Calculated properties

Q: What does PBEsol give for the band of the C-C stretch of CH3 bonded to C (mixed with the C-C stretch of CH2 bonded to C and Si; one mode per cell) at the reacting site after the step O-H* + Si(nPr)Cl3 → O-Si(nPr)Cl2* + HCl on α-cristobalite SiO2(101) surface with 4.9 single silanol groups per nm² (in-plane cell area of 1.6 nm²) (remark: the product may have lower forms)?
A: The mean length of the stretching bonds is 1.521 Å.

Q: What does PBEsol give for the [-12-10] step (for a miscut toward (0001)) on the (10-11) surface of hexagonal cobalt (P6_3/mmc) (7-fold coordinated Co atom (cutoff 2.92 Å) on the unreconstructed (30-34) vicinal surface, monolayer-high steps, 14.5 Å wide terraces with closely spaced top two planes, edge termination second lowest in PBEsol energy, with 7-fold coordinated Co as its least coordinated atom)?
A: The outward displacement from the bulk site (normal to the vicinal surface) is -0.13 Å, the mean change in its bond lengths from the bulk is -2.1 %, the centre of its occupied d states (relative to the Fermi level) is -1.97 eV and the atomic magnetic moment is 1.77 μB.

Task: estimate the RPBE//rev-vdW-DF2 result for SiBr3* dissociation into SiBr2* + Br* on ScSi(010) (Sc/Si termination, c < a < b setting) (remark: not checked against measurements).
Answer: reaction energy (each species adsorbed separately) -1.31 eV

Task: estimate the HSE06 result for oxygen vacancy (V_O) close to the interface between amorphous Hf0.5Zr0.5O2 and amorphous SiO2 (1.2 Å into the amorphous Hf0.5Zr0.5O2 from interface 1, total charge 0, reaction: the O vacancy + H2 → 2 H on its cations) (remark: one path at one site in one model; may include a change elsewhere in the stack; the start differs between HSE06 and r2SCAN; not checked against measurements).
Answer: energy of the initial state relative to the neutral site alone and H2 in the gas 0.27 eV

Task: estimate the harmonic transition-state theory on r²SCAN+rVV10//rev-vdW-DF2 result for the reaction HI* → H* + I* on Ru(0001) precovered with 1.3 hfac per nm² (1.59 nm² cell, hfac: hexafluoroacetylacetonate) (remark: the same calculation in rev-vdW-DF2 missed its lab check on clean surfaces' barriers; any barrier to entering the layer is left out; the saddle is mainly another motion than the bond's breaking).
Answer: log10 of the reaction probability per collision from the gas (300 °C, if the layer doesn't block it) 0.0

Q: What does r2SCAN give for an interstitial Rh in organosilicate glass (SiCOH) where methyl groups number one-third of the Si atoms (charge state q = +1, electron chemical potential at midgap, average over the cells' most stable sites) (remark: not checked against measurements; the glass is a bond-switching model)?
A: The solution energy (against bulk Rh) is 3.80 eV and the solution energy (against a free Rh atom) is -1.61 eV.

Q: What does r2SCAN give for Au on Si's site next to S on Si's site in diamond cubic Si (Fd-3m) (net spin 1 μB at charge 0 and 0 μB at charge -1)?
A: The mass-weighted displacement ΔQ between the charge states (0/-1) is 2.08 amu^½ Å and the largest displacement of an atom between the charge states (0/-1) is 0.11 Å.

Q: What does r²SCAN+rVV10 give for a 2-atom Rh cluster on hydroxylated monoclinic HfO2(-111), with 2.3 terminal OH and 2.3 bridging OH per nm² (lowest form found, unreacted with the surface) (remark: this method missed its lab check; rests on an intact structure that is metastable against reacting with the surface)?
A: The energy per atom relative to the bulk metal is 2.72 eV and the binding energy per atom against free atoms (positive if bound) is 3.07 eV.

Q: What does ωB97M-V//ωB97X-D3(BJ) give for gaseous Mg(NEtMe)2 (name: bis(ethylmethylamido)magnesium)?
A: The N 2p share of the orbital emptied by vertical ionization is 77 %, the H 1s share of the orbital emptied by vertical ionization is 19 % and the root-mean-square radius of the orbital emptied by vertical ionization is 1.9 Å.

Task: estimate the transition-state theory with Eckart tunneling on CCSD(T)//ωB97X-D3(BJ) result for the oxidative addition reaction IrCl(CO)2 + CH3OH → IrH(CH3O)Cl(CO)2 in the gas phase (remark: the same calculation in ωB97M-V missed its lab check on rates; may be far slower at low pressure; the pair may be trapped as a complex; its basis overbinds saddles with such heavy atoms, so the barrier is probably too low).
Answer: log10 of the rate constant in cm³ molecule⁻¹ s⁻¹ (100 °C, high-pressure limit) -19.6, log10 of the rate constant in cm³ molecule⁻¹ s⁻¹ (200 °C, high-pressure limit) -18.6, log10 of the rate constant in cm³ molecule⁻¹ s⁻¹ (300 °C, high-pressure limit) -17.9 and log10 of the rate constant in cm³ molecule⁻¹ s⁻¹ (400 °C, high-pressure limit) -17.3

Q: What does DD-r²SCAN give for As on B's site next to a vacancy of B in cubic BAs (F-43m) (in its lowest form at each charge) (remark: not checked against measurements)?
A: The relaxation volume (charge 0) is 13.1 Å³, the slope of the formation energy with tensile biaxial strain in the (001) plane (charge 0, minimum over orientations) is -215 meV/%, the slope of the formation energy with tensile biaxial strain in the (001) plane (charge 0, maximum over orientations) is -118 meV/%, the slope of the formation energy with tensile strain under uniaxial stress along [110] (charge 0, minimum over orientations) is -129 meV/% and the slope of the formation energy with tensile strain under uniaxial stress along [110] (charge 0, maximum over orientations) is -20 meV/%.

Task: estimate the RPBE//r²SCAN+rVV10 result for the etch step *In + *PH2 + HBr(g) → *In-Br + PH3(g) (HBr turning PH2 into PH3; once the site has reacted with 2 HBr) on bare (110) facet of InP (surface area of 1.47 nm² per cell) (remark: not checked against measurements; other bonds change too; the reference surface relaxed to a lower form).
Answer: reaction energy (from the separated reactants to the separated products, at the best site found) -0.93 eV